Simulation summary

We ran rev-vdW-DF2 on gaseous AlC19H38N3O, the monomer of Al2(C17H32N3)2(OMe)2(Me)2 (C17H32N3 has SMILES CCN(CC)C(=NC1CCCCC1)[N-]C1CCCCC1) (from the crystal with space group C2/c, 2 formula units per primitive cell) and found that its dipole moment is 5.77 D and its lowest harmonic wavenumber is 18 cm-1.

We ran ωB97X-D3(BJ) on gaseous IrH(OH)Cl3 and found that its dipole moment is 1.04 D.

When gaseous Co(HCOO)Cl is calculated with ωB97X-D3(BJ), the dipole moment is 3.04 D.

We ran ωB97X-D3(BJ) on gaseous Y(N(CH3)2)Cl2 and found that its dipole moment is 3.07 D.

We ran ωB97X-D3(BJ) on gaseous MoH(Si(OSiH3)3)(CO)5 and found that its dipole moment is 0.71 D.

We ran ωB97X-D3(BJ) on gaseous IrH2(CH3)(CO)3 and found that its dipole moment is 1.54 D.

We ran ωB97X-D3(BJ) on gaseous IrH(hfac)(CH3)(CO)2 (hfac: hexafluoroacetylacetonate) and found that its dipole moment is 1.59 D.

When gaseous PdMe2(PMe3) (name: dimethyl(trimethylphosphine)palladium) is calculated with ωB97M-V without VV10//ωB97X-D3(BJ), the dipole moment is 4.95 D.